CH<sub>3</sub>O adsorbate on Ru(10-15) predosed with 0.6 p-cymene per square nanometre (1.69 nm² cell, cymene: p-cymene) was studied in r2SCAN+rVV10//rev-vdW-DF2 (remark: the same calculation in rev-vdW-DF2 missed its lab check on clean surfaces; the search may have missed a lower arrangement of the layer; the clean surface's cell may differ in width), where its ΔE<sub>ads</sub> relative to the clean surface (positive = weaker adsorption) equals -0.03 eV.
CH<sub>3</sub>O adsorbed on Rh(111) precovered with 2.5 Me-amd per nm² (1.57 nm² cell, Me-amd: N,N'-dimethylacetamidinate) was studied in optB88-vdW//rev-vdW-DF2 (remark: the same calculation in rev-vdW-DF2 missed its lab check on clean surfaces; the clean surface's cell may differ in width), where its ΔE<sub>ads</sub> relative to the clean surface (positive = weaker adsorption) equals 0.04 eV.
CH<sub>3</sub>CH<sub>2</sub>OH adsorbed on the Mo(110) surface precovered with 2.9 × 10^14 (CH<sub>3</sub>)<sub>3</sub>CN/cm² (1.75 nm² cell) was studied in rev-vdW-DF2 (remark: this method missed its lab check on clean surfaces; the clean surface's cell may differ in width), where its ΔE<sub>ads</sub> relative to the clean surface (positive = weaker adsorption) equals 0.30 eV.